Calculated properties

Within r2SCAN with HSE06's shift, amorphous Si32Se68 (remark: a learned potential made the glass; this method failed a lab check: Tauc gap, between like materials) is found to have a computed Tauc gap of 2.662 eV.

Ta-Nb-Al glass (23 at.% Nb and 18 at.% Al, balance Ta) was studied in DFT (r2SCAN) (remark: a learned potential made the glass; some cells are partly ordered), where its harmonic heat capacity (100 K) equals 0.124 J/(g K), its harmonic heat capacity (150 K) equals 0.152 J/(g K), its harmonic heat capacity (200 K) equals 0.165 J/(g K), its harmonic heat capacity (250 K) equals 0.172 J/(g K), its harmonic heat capacity (300 K) equals 0.177 J/(g K) and its harmonic heat capacity (400 K) equals 0.181 J/(g K).

(Hf₀.₈Ti₀.₂)O₂ glass was studied in r2SCAN+rVV10 (remark: a learned potential made the glass), where its mean Born charge (Hf) equals 5.12 e, its mean Born charge (O) equals -2.53 e and its mean Born charge (Ti) equals 4.76 e.

Within r2SCAN+rVV10, hafnium zirconium lanthanum oxide glass (Hf₀.₆₁Zr₀.₂₁La₀.₁₈O₁.₉₁) (remark: a learned potential made the glass) is found to have an electronic dielectric constant of 4.42 and a static dielectric constant of 24.2.